At the r2SCAN level, the neutral Zr vacancy in ScHf3Zr2 (space group P-62m) (48-atom cell, μ_i = μ_i(pure element)) shows a defect formation energy of 2.74 eV. According to r2SCAN+rVV10, a Sn-for-Ru substitution (site 2 of 2) in nine-layer rhombohedral BaRuO3 (sublattice concentration 1/6) (remark: doubtful: the average over energy may be far from the value at the Fermi level itself, and can even change the other way) has a density of states within about 0.4 eV of the Fermi energy of 0.572 states/eV per atom. According to r2SCAN, RuAl2 (space group I4/mmm) has a unit-cell parameter a of 3.122 Å and a length of lattice vector c of 8.447 Å. According to LDA, a neutral Cu interstitial in InAl5P6 (space group C222) (24-atom cell, from the pure elements) (remark: doubtful: it includes the strain energy of another functional's geometry) has a defect formation energy of 1.56 eV.